DFT results

Formula & Functional & Zero-point renormalization of the band gap at fixed lattice parameters (r2SCAN phonons) [meV] & ΔE$_{g}$(300 K) at fixed lattice parameters with r2SCAN phonons [meV] \\
\hline
zinc blende ZnSe & r²SCAN's harmonic phonons & -60 & -140 \\